Calculated properties

CuMnO₃F in C2/m | r2SCAN+U | main component Vzz of the EFG tensor at Cu: -22.6 ×10²¹ V/m² | quadrupole asymmetry parameter for copper: 0.14 | Cu quadrupolar coupling magnitude: 120 MHz | highest ν_NQR(Cu): 60.2 MHz | main component Vzz of the EFG tensor at Mn: 1.91 ×10²¹ V/m² | quadrupole asymmetry parameter for manganese: 0.44